First-principles data

crystal, space group, case, method, remark, result
MgGaAlO4, Cm, "neutral Mg-on-Ga antisite, 28-atom cell", vdW-DF-cx, -, net spin moment of the cell 0.999 μB; largest spin moment on one atom 0.233 μB
monoclinic Zr2Ti3Ge4(010), No. 14, slab thickness = 6.9 Å, PBEsol, -, work function 3.4 eV
Mn6FeGaN2, Fm-3m, "P substituting for N, 1 in 8", PBEsol+DMFT, -, largest lasting moment of a d shell in the paramagnet 3.170 μB; largest instantaneous moment of a d shell 3.427 μB
Mn5Fe2Ni3, P4/mmm, "(110) surface, 8.1 Å film", r2SCAN, -, density of states within about 0.2 eV of the Fermi level 0.388 states/eV per atom; spin polarisation near the Fermi level -18.63 %; largest spin moment on one atom 3.889 μB
HfTiSi4, F222, "(110) surface, 6.3 Å film", r2SCAN, doubtful: it includes the strain energy of another functional's geometry, surface energy 2.2 J/m2
tetragonal Y2TaPt9, No. 123, "neutral antisite Ta on the Pt sublattice (site 4 of 4), simulation box of 24 atoms", r2SCAN, -, density of states within about 0.4 eV of the Fermi level 0.423 states/eV per atom
rhombohedral Sr2Ca2Pt2Pd, No. 160, -, SOGGA11, -, formation energy -0.5 eV/atom
tetragonal NbV5Ni2, No. 115, -, SOGGA, -, volume 13 Å³/atom
2H-molybdenum diselenide, -, "vanadium substituting for Mo, doped with 25% vanadium", mBEEF, -, net spin moment of the cell 1 μB; largest spin moment on one atom 1.274 μB
AgVF6, C2/m, "neutral H interstitial, 32-atom cell, from the pure elements", mBEEF, doubtful: it includes the strain energy of another functional's geometry, formation energy -0.4 eV
trigonal ordered Cd0.875Hg0.125Se0.875Te0.125, No. 156, -, MACE-MPA-0 (machine-learned potential), -, bulk modulus 38 GPa
tetragonal YScIn6, No. 123, "Ge substituting for In (next to 8 In and 4 Y), 1 in every 24 substituted", PBEsol, -, density of states within about 0.4 eV of the Fermi level 0.422 states/eV per atom